When chromium at the silicon position (site 1 of 2) in β-diplatinum silicide (16.7% Cr doping) is calculated with HSE06 (remark: doubtful: this method may have relaxed the cell to another structure than the given one), the total spin magnetic moment of the cell is 2.979 Bohr magnetons and the highest spin moment of any atom is 3.069 Bohr magnetons.
We ran PBEsol+U on N substituting for O (site 2 of 7) in Li2Ti6O13 [C2/m] (7.69% N) and found that its total spin magnetic moment of the cell is 1 Bohr magnetons and its highest spin moment of any atom is 0.627 Bohr magnetons.
We ran r²SCAN on Cu substituting for Si (site 1 of 3) in 6H-SiC [P63mc] (1 in 24) (remark: doubtful: the moment doesn't fit the electron count, so bands are partly filled on this k-mesh) and found that its total spin magnetic moment of the cell is 1.625 Bohr magnetons and its highest spin moment of any atom is 0.327 Bohr magnetons.
We ran HSE06 on a neutral vanadium interstitial in rhombohedral V2Te3 [R-3c, rhombohedral] (30-atom simulation cell) and found that its total spin magnetic moment of the cell is 1.316 Bohr magnetons and its highest spin moment of any atom is 2.521 Bohr magnetons.
We ran AM05 on lanthanum at the vanadium position in scheelite-type scandium vanadate [I41/a, tetragonal] (1-in-8 replacement) and found that its total spin magnetic moment of the cell is 0.000 Bohr magnetons and its highest spin moment of any atom is 0.001 Bohr magnetons.
We ran r²SCAN on Au substituting for Si in orthorhombic MgSiN2 [Pna21] (6.25% Au) and found that its total spin magnetic moment of the cell is 3 Bohr magnetons and its highest spin moment of any atom is 0.652 Bohr magnetons.
We ran LDA on a neutral nitrogen interstitial in tetragonal AlGaSc2N4 [I-4, tetragonal] (32-atom simulation cell) and found that its total spin magnetic moment of the cell is 1 Bohr magnetons and its highest spin moment of any atom is 0.346 Bohr magnetons.
When O substituting for F in CsHgFCl2 [P21/m] (1 in 6) is calculated with vdW-DF-cx, the total spin magnetic moment of the cell is 1 Bohr magnetons and the highest spin moment of any atom is 0.841 Bohr magnetons.